First-principles data

r²SCAN+rVV10//rev-vdW-DF2 gives the elementary step *Al(acac) → *Al + *acac over Ru(0001) (acac: acetylacetonate) (remark: the same calculation in rev-vdW-DF2 missed its lab check; DFT didn't follow the whole path) an activation barrier from the adsorbed reactant of 1.36 eV.